First-principles data

Within r2SCAN, a Zn atom (bonded to 4 O at 1.85 to 2.12 Å) in a-GaZnO (Ga:Zn = 1:1) (undefected host, quenched structure no. 4) (remark: such values missed their lab check; a learned potential made the glass) is found to have a ⁶⁷Zn NQCC (C_Q) of 26.3 MHz and a η$_Q$ of 0.65.
Within r2SCAN, a Zn atom (bonded to 5 O at 1.96 to 2.48 Å) in amorphous Ga-Zn oxide (Ga:Zn = 5:1) (defect-free, quenched sample 6) (remark: such values missed their lab check; a learned potential made the glass) is found to have a ⁶⁷Zn NQCC (C_Q) of 18.9 MHz and a η$_Q$ of 0.81.
A Zn atom (bonded to 3 O; 3.63 Å from the defect) at interstitial H (charge +1; as a hydroxyl; nearest metals Ga at 2.4 Å, In at 2.5 Å, Zn at 2.6 Å, Zn at 2.7 Å and In at 3.2 Å) in a-In–Ga–Zn–O with cation ratio In:Ga:Zn = 2:1:3 was studied in r2SCAN (remark: such values missed their lab check; a learned potential made the glass; includes a lasting rearrangement of the glass), where its ⁶⁷Zn NQCC (C_Q) equals 51.1 MHz and its η$_Q$ equals 0.73.
A Zn atom (bonded to 4 O; 3.88 Å from the defect) at interstitial H (charge -1; as H on metal; nearest metals Zn at 1.7 Å, In at 2.0 Å, Zn at 2.8 Å, In at 3.3 Å and Zn at 3.4 Å) in amorphous In-Ga-Zn oxide (In:Ga:Zn = 1:1:4) was studied in r2SCAN (remark: such values missed their lab check; a learned potential made the glass; usually not the lowest form at this charge), where its ⁶⁷Zn NQCC (C_Q) equals -28.5 MHz and its η$_Q$ equals 0.64.
A Zn atom (bonded to 3 O; to 4 O without the defect; 1.84 Å from the defect) at an O vacancy with one H 2.5 Å away (charge -1; as H on metal; the missing O was bonded to 1 In and 3 Zn; the metals nearest to the vacant site are In at 1.6 Å, Zn at 1.8 Å, Zn at 1.8 Å, Zn at 2.1 Å and In at 3.4 Å) in a-InZnO (In:Zn = 1:2) was studied in LAK on r²SCAN geometries (remark: such values missed their lab check; a learned potential made the glass; it may ionize in a larger cell; metals trap two of the electrons, and in HSE06 such forms are almost never as stable as charge +1), where its ⁶⁷Zn NQCC (C_Q) equals -13.2 MHz.
A Zn atom (bonded to 4 O; 3.13 Å from the defect) at interstitial H (charge -1; as H on metal; nearest metals Zn at 1.7 Å, Ga at 1.7 Å, Zn at 2.7 Å, Zn at 3.0 Å and Zn at 3.1 Å) in a-GaZnO (Ga:Zn = 1:2) was studied in r2SCAN (remark: such values missed their lab check; a learned potential made the glass; usually not the lowest form at this charge), where its ⁶⁷Zn NQCC (C_Q) equals -13.9 MHz and its η$_Q$ equals 0.75.
A Zn atom (bonded to 4 O; 2.50 Å from the defect) at interstitial H (charge +1; as a hydroxyl; nearest metals Zn at 2.4 Å, In at 2.5 Å, Zn at 2.5 Å, Ga at 2.6 Å and Zn at 2.7 Å) in a-In–Ga–Zn–O with cation ratio In:Ga:Zn = 3:2:1 was studied in r2SCAN (remark: such values missed their lab check; a learned potential made the glass), where its ⁶⁷Zn NQCC (C_Q) equals 29.9 MHz and its η$_Q$ equals 0.46.
A Zn atom (bonded to 4 O; 2.74 Å from the defect) at an O vacancy holding one H (charge +1; as H on metal; the missing O was bonded to 2 In and 2 Zn; nearest metals Zn at 1.9 Å, In at 2.2 Å, In at 2.4 Å, Zn at 2.7 Å and Zn at 3.6 Å) in amorphous In-Zn oxide (In:Zn = 1:5) was studied in LAK on r²SCAN geometries (remark: such values missed their lab check; a learned potential made the glass), where its ⁶⁷Zn NQCC (C_Q) equals -25.3 MHz.